Computed values

Within DFT (r2SCAN), BaCuAl4Si2 (No. 166) is found to have a net spin moment of 0.00 μB per atom.
silicon ditelluride (No. 82) was studied in DFT (r2SCAN), where its net spin moment equals 0.00 μB per atom.